We ran PBEsol on a zinc substitutional on copper (7-fold site) in hexagonal Al₂Cu₄HfSr (#187) (1 in every 16 substituted) and found that its N(E) within ~0.4 eV of E_F is 0.440 states/eV per atom.
When a (112̄0) slab of hexagonal IrB₃ (#194) (4.4 Å thick) is calculated with PBEsol, the vacuum work function is 5.3 eV.
When neutral antisite sulfur on the tellurium sublattice in a sheet of Bi₂STeI₂ (supercell size: 36 atoms) is calculated with AM05 (remark: doubtful), the VBM depth below vacuum is 6.0 eV.
When a mercury substitutional on indium in trigonal CrInBaF₆ (#156) (1 in every 6 substituted) is calculated with PBEsol, the highest spin magnetic moment among all atomic sites is 2.444 Bohr magnetons.
When a neutral platinum vacancy (site 2 of 3) in orthorhombic Pt₃B (#17) (supercell size: 32 atoms) is calculated with r2SCAN, the max. displacement of host atoms is 0.107 angstrom.
We ran r2SCAN on a neutral native silver interstitial in trigonal CuAgAuY₃Mg₃ (#143) (supercell size: 27 atoms) and found that its N(E) within ~0.4 eV of E_F is 0.672 states/eV per atom.
We ran mBEEF on a vanadium substitutional on molybdenum in hexagonal AlMoTiN (#186) (1 in every 8 substituted) and found that its N(E) within ~0.4 eV of E_F is 0.562 states/eV per atom.
We ran HSE12 on a (100) slab of orthorhombic BiPd₃ (#51) (21.1 Å thick) and found that its N(E) within ~0.2 eV of E_F is 0.318 states/eV per atom.
We ran r2SCAN on a gallium substitutional on aluminum in hexagonal Al₂Pd₄TiHf (#187) (1 in every 8 substituted) and found that its N(E) within ~0.4 eV of E_F is 0.558 states/eV per atom.
When a (110) slab of orthorhombic copper germanium selenide (Cu₂GeSe₃) (#36) (11.7 Å thick) is calculated with PBEsol, the VBM depth below vacuum is 5.0 eV.
We ran LDA on orthorhombic CoTiP (#62) (remark: doubtful: it includes the strain energy of another functional's geometry) and found that its formation energy from the elements is -1.3 eV atom⁻¹.
When a tantalum substitutional on vanadium in tetragonal RhIr₆V (#123) (1 in every 4 substituted) is calculated with r2SCAN, the substitution energy E_sub is -0.5 eV.